## silicon (Fd-3m, cubic), magnesium interstitial at the 30° Shockley partial, Burgers vector 1/6⟨112⟩, line along ⟨110⟩, glide plane (111), core structure: glide set, with its core atoms paired along the line, one defect per 15.4 Å of line
r2SCAN meta-GGA results
remark: this method missed its lab check
defect–dislocation binding energy at E_F = E_V + 0.14 eV, positive for attraction: 0.98 eV
defect–dislocation binding energy at E_F = E_V + 0.73 eV, positive for attraction: 1.36 eV